Simulation summary

Compound	Symmetry	Theory	Result
Rb3NaPb4O6	#146	r²SCAN	density 6.29 g/cm³; formation energy ΔEcp relative to the most competing phases 26 meV atom⁻¹; cohesive energy (E_coh) 3.63 eV per atom
RbKI2	#225	r2SCAN+rVV10	E_form -1.68 eV per atom
KSrCu2P2	#164	GGA-PBEsol	lowest principal resistivity ρ_min at 300 K (phonon scattering only) 10.01 μΩ·cm; ratio of the resistivity along the least conductive direction to that along the most conductive 2033.77; Ziman resistivity ρe-ph at T = 77 K 1.78 μΩ·cm; temperature coefficient of resistivity (TCR) due to electron-phonon scattering at 300 K 0.39 % per K; electron mean free time in the Drude model at 300 K 24.2 fs; DFT-PBEsol intraband plasma frequency 3.67 eV
TlPb2YTe4	#10	r2SCAN+rVV10	theoretical minimum direct band gap 1.03 eV